First-principles data

crystal, symmetry, system, functional, remark, result
CuSr2O2Br, R-3m, -, r2SCAN+SOC, -, calculated smallest direct gap 2.914 eV
PdCaSeO6, P312, -, HISS, -, calculated smallest direct gap 4.488 eV; hole mass (harmonic mean over directions) 2.664 m_e
TiZrHf2S8, Pm, -, TASK, -, calculated smallest direct gap 1.312 eV
MgCdZn3Te5, Imm2, -, HSEsol, -, calculated smallest direct gap 2.010 eV
CuIrS2, P21/m, "(010) surface, 12.5 Å film", HSE, -, calculated smallest direct gap 1.133 eV
SiS2 (silicon(IV) sulfide), Pna21, "(110) facet, 13.9-Å-thick slab", r²SCAN, -, calculated smallest direct gap 1.454 eV
Cu2TlCsCl4, I222, -, HSE, -, calculated smallest direct gap 4.346 eV
Sr2BaO3, Immm, "(100) facet, 9.2-Å-thick slab", HSE, -, calculated smallest direct gap 2.543 eV
Cu2ZnSiS3Se, Cm, "(010) surface, 14.8 Å film", SCAN+rVV10, -, calculated smallest direct gap 1.678 eV
Cs2HOCl, P21/m, "(010) facet, 9.3-Å-thick slab", WC, -, calculated smallest direct gap 3.369 eV
RbCuCl3 (rubidium copper trichloride), I4/mmm, "(100) facet, 10.2-Å-thick slab", r²SCAN, doubtful: the gap is so narrow that the bands may be crossed or inverted, calculated smallest direct gap 0.034 eV
CsClF2, Pnnm, "(001) facet, 9.7-Å-thick slab", HSE, -, calculated smallest direct gap 5.820 eV
CdCaBaAs2, Cmc21, "(110) facet, 8.6-Å-thick slab", HSE, -, calculated smallest direct gap 1.348 eV
PdRb2O2, Immm, "(010) facet, 9.2-Å-thick slab", HSE12s, -, calculated smallest direct gap 1.740 eV
CsO3Cl, R3m, "(11-20) facet, 12.7-Å-thick slab", r2SCAN+rVV10, -, calculated smallest direct gap 5.821 eV
Cs4Cl3Br, I4/mmm, "(100) surface, 10.5 Å film", HSE, -, calculated smallest direct gap 5.425 eV
UCdO4, Cmmm, "(010) surface, 14.1 Å film", HSE, -, calculated smallest direct gap 3.843 eV
Ga2In2P3As, -, "(11-20) thin film, about 10 Å thick, orientation given in the ordered crystal's axes, with nitrogen in place of the outermost arsenic", HSE, -, calculated smallest direct gap 1.895 eV
Zn2MgS3, Imm2, "(010) facet, 5.8-Å-thick slab", sX-LDA, -, calculated smallest direct gap 3.514 eV
SbSeCl, P3m1, "ultrathin sheet, thickness of 2 layers", HSE12, -, calculated smallest direct gap 1.520 eV
BeCs4P2, R-3m, "(11-20) facet, 14.9-Å-thick slab", r2SCAN+SOC, -, calculated smallest direct gap 0.945 eV
GaIn4P4Sb, Imm2, "(100) facet, 6.3-Å-thick slab", HSE, -, calculated smallest direct gap 0.886 eV
SnZnAsSb, Cc, -, HSE, -, calculated smallest direct gap 0.436 eV
MoSeTe, Pnnm, -, HSE06+D3, -, calculated smallest direct gap 1.379 eV